[HISS] AgPbSeBr (space group P4/nmm): calculated bandgap = 0.0 eV
[DFT-HSE06] trigonal Hf6NO (space group P3): density of states within about 0.4 eV of the Fermi energy = 0.342 states/eV per atom
[HSE12s] tetragonal Fe2Rh8Zn2SnPb3 (space group I4/mmm), +1.6% uniaxial strain along [001], other dimensions held: calculated bandgap = 0.0 eV
[DFT-HSE06] hexagonal MoMnCu6 (space group P-6m2) (remark: not the ground state): formation energy from the elements = 0.2 eV atom⁻¹